1. reaction InCl₂(AsH₃)(g) + e⁻ → InCl₂⁻(g) + AsH₃(g): r2SCAN-D4//ωB97X-D3(BJ) (remark: not checked against measurements) thermochemical threshold energy at 0 K -2.83 eV